We ran r2SCANh on hexagonal ordered W0.25Mo0.75Se2 [P-6m2, hexagonal] (-0.75% uniaxial strain along [11-20]) and found that its calculated minimum direct energy gap is 1.784 eV.
We ran r²SCAN on tetragonal strontium thioaluminate (SrAl2S4) [I422, tetragonal] (+1.6% biaxial strain in the (110) plane) and found that its strain perpendicular to the (110) plane is -1.049 %.
When tetragonal NaAgAl2S4 [I-4, tetragonal] (-2% biaxial strain in the (001) plane) is calculated with HSE, the cell volume per atom is 21.9 Å^3/atom.
We ran DFT-LDA on V3Se2 [I4/mmm] and found that its E_f is -0.57 eV per atom.
When Zn4S3Te [P-4m2] is calculated with r²SCAN, the E_f is -0.84 eV per atom.
When hexagonal CaRhAs [P-6m2, hexagonal] is calculated with PBEsol+SOC (remark: doubtful: it includes the strain energy of another functional's geometry), the E_f is -0.80 eV per atom.
When trigonal BaZrWO6 [P312, trigonal] is calculated with MS1, the E_f is -2.94 eV per atom.
We ran DFT-LDA on monoclinic Al4AsSbBi2 [P2/m, monoclinic] and found that its electronic density of states near the Fermi level (within about 0.2 eV) is 0.440 states/eV per atom.
We ran optB88-vdW on CsRbLi2Se2 [P4mm] and found that its cell volume per atom is 28.0 Å^3/atom.
We ran r²SCAN on tetragonal VGe2W3 [P4/mmm, tetragonal] and found that its volumetric mass density is 13.85 g/cm³, its average nearest-neighbor distance ⟨d_NN⟩ is 2.690 angstrom, its cell parameter a is 3.256 angstrom, its c-axis length is 8.455 angstrom and its mean Ge-site bond distance (CN = 14) is 2.888 angstrom.
When tetragonal ZnAgIn [P4/nmm, tetragonal] (on the lattice of AuAgIn) is calculated with GGA-PBEsol, the electronic density of states near the Fermi level (within about 0.2 eV) is 0.251 states/eV per atom, the ħω_p (directional average) is 7.420 eV, the in-plane Drude plasma frequency is 7.953 eV, the ħω_p,c is 6.220 eV, the product of resistivity and electron mean free path, averaged over directions is 11.56 10⁻¹⁶ Ω m² and the ab-plane ρ × λ is 10.07 10⁻¹⁶ Ω m².
We ran GGA-PBEsol on InGaO3 II (+2.25% shear strain between [0001] and [11-20]) and found that its static dielectric constant ε_0 is 12.8.